formula, system, functional, remark, result
amorphous InZnO_x (In/Zn = 1/1), "O atom (bonded to 4 In; 3.15 Å from the defect) at interstitial H (charge -1; as H on metal; nearest metals In at 1.9 Å, In at 2.0 Å, In at 2.6 Å, In at 3.2 Å and In at 3.5 Å)", HSE06 on r2SCAN geometries, such values missed their lab check; a learned potential made the glass; usually not the lowest form at this charge, C_Q (e²qQ/h) of ¹⁷O -2.09 MHz
amorphous InZnO_x (In/Zn = 2/1), "O atom (bonded to 2 In and 1 Zn; 2.69 Å from the defect) at an O vacancy with one H 2.5 Å away (charge -1; as H on metal; the missing O was bonded to 4 In; the metals nearest to the vacant site are In at 1.6 Å, In at 1.9 Å, In at 2.4 Å, In at 2.6 Å and Zn at 3.6 Å)", DFT-r2SCAN, "such values missed their lab check; a learned potential made the glass; it may ionize in a larger cell; metals trap two of the electrons, and in HSE06 such forms are almost never as stable as charge +1", C_Q (e²qQ/h) of ¹⁷O 4.65 MHz; asymmetry ηQ of the quadrupole coupling tensor 0.31